First-principles data

InGaAl₂Sb₄ [#111] by DFT-PBEsol -> lowest optical phonon at the zone centre (negative if imaginary) 41.64 cm⁻¹
Mg₄ZnS₂Se₃ [#44] by PET-OMat-S (machine-learned potential) -> lowest optical phonon at the zone centre (negative if imaginary) 50.37 cm⁻¹